Within SevenNet-0 (machine-learned potential), Pb2Sn2S3Se (R-3m) is found to have a ΔEf of -0.48 eV/atom.
BaCoF6 (R-3m) was studied in PBEsol (remark: doubtful), where its ΔEf equals -2.58 eV/atom.
scheelite-type barium tungstate was studied in r2SCAN, where its ΔEf equals -2.88 eV/atom. As measured, it has a formation enthalpy of -407.7 kcal/mol (298 K).
A sheet of CaOCl (C2/m) (1 layer) was studied in vdW-DF-C09, where its ΔEf equals -2.50 eV/atom.
Within PET-OMAD-S (machine-learned potential), scandium aluminum nitride (Sc2AlN) (P63/mmc) is found to have a ΔEf of -1.24 eV/atom.
NaAgZn2In2S6 (Pm) was studied in LDA (remark: doubtful: it includes the strain energy of another functional's geometry), where its ΔEf equals -0.74 eV/atom.
Within PET-MAD-S 1.6+D3(BJ) (machine-learned potential), Cs2NH5 (Cm) is found to have a ΔEf of -0.28 eV/atom.
Ti2Co intermetallic (I4/mmm) was studied in r2SCAN (remark: doubtful: it includes the strain energy of another functional's geometry), where its ΔEf equals -0.26 eV/atom.
Within HSE06, Sr4CaZn (P4/mmm) (remark: doubtful: it includes the strain energy of another functional's geometry) is found to have a ΔEf of -0.02 eV/atom.
Within r²SCAN+D3(BJ), a 2D sheet of ordered Sb2S1.5Te1.5 (P2/m) (1 layer) is found to have a ΔEf of -0.13 eV/atom.
Sc4GaN5 (Immm) was studied in PBEsol, where its ΔEf equals -1.67 eV/atom.
Within r²SCAN-L, calcium platinum silicide (CaPtSi) (Pnma) (remark: doubtful: it includes the strain energy of another functional's geometry) is found to have a ΔEf of -0.92 eV/atom.
ScZrRuIn intermetallic (P4mm) was studied in HSE06 (remark: doubtful: it includes the strain energy of another functional's geometry), where its ΔEf equals -0.67 eV/atom.
Within rVV10, a 2D sheet of Hf2Zr3Se7Te3 (Cm) (1 layer) is found to have a ΔEf of -1.04 eV/atom.
Within MACE-MPA-0 (machine-learned potential), Hf5ZrO2 (C2) is found to have a ΔEf of -1.44 eV/atom.
zirconium titanium vanadium nitride (ZrTiV2N4) (R-3m) was studied in r2SCAN, where its ΔEf equals -1.48 eV/atom.